Calculated properties

Calculations on barium nickel oxide (Ba3Ni2O6) (I4/mmm) ((100) in-plane biaxial strain of -0.8%) with MACE-MPA-0 (machine-learned potential) yield a strain-induced change in total energy of 0.895 meV per atom and a mean in-plane stress (negative in compression) of -1.135 GPa. Calculations on Rb2Cu2STe (Amm2) (+3% axial strain along [010] at fixed cross-section) with DFT-r2SCAN yield a strain-induced change in total energy of 1.824 meV per atom and a σ (uniaxial, tension positive) of 0.637 GPa. With MACE-MPA-0 (machine-learned potential), we obtain for lanthanum chromium silicide (LaCr2Si2) (I4/mmm) (+1.6% axial strain in the [110] direction) a strain-induced change in total energy of 1.417 meV per atom and a σ (uniaxial, tension positive) of 1.582 GPa. Calculations on Ge3Bi2Te6 (R-3m) ([1-100], [0001] shear strain component = +1.8%) with r²SCAN+rVV10 yield a strain-induced change in total energy of 0.655 meV per atom and a σ_shear of 0.355 GPa.